Random substitution of copper by hafnium in copper (space group Fm-3m) (N_defects/N_sites = 12.0/100, static ions, directional average) was studied in PBEsol + Kubo-Greenwood, where its electrical resistivity in the T → 0 limit equals 106 μΩ·cm and its residual resistivity per unit defect concentration equals 8.8 μΩ cm per % of sites.
Within RPBE//rev-vdW-DF2, Si3H8 adsorbed on Si-terminated NbSi2(10-12) precovered with 3.9 N(CH3)2 per nm² (1.53 nm² cell) (remark: the same calculation in rev-vdW-DF2 missed its lab check on clean surfaces; an adsorbed state may be short-lived; it may split as it lands; it binds differently on the clean surface) is found to have a shift in adsorption energy vs. the clean surface (positive if weaker) of 0.56 eV.